DFT results

According to HSE06@PBE, Zn6SSe3Te2 in P3m1, No. 156 (3 GPa) has a computed smallest direct gap of 1.253 eV.

At the revPBE level, ordered Hg0.5Mg0.5S in P3m1, No. 156 shows a computed smallest direct gap of 0.930 eV.